Q: What does r2SCAN+rVV10 give for the P42/nmc tetragonal modification of ZrO2 (lattice-matched to the polar phase's (111) plane under +2% biaxial strain, in its own preferred orientation by energy)?
A: The effective coordination number of Zr is 6.3, the mean bond length of Zr is 2.149 Å, the effective coordination number of O is 3.2 and the mean bond length of O is 2.149 Å.